formula, symmetry, method, calculated min. direct gap [eV], mass per unit volume [g cm⁻³], signed distance to the hull of all other phases (positive above) [meV/atom]
Ag2CdSiTeS3, #8, HSE06 hybrid DFT, 1.74, 4.91, 72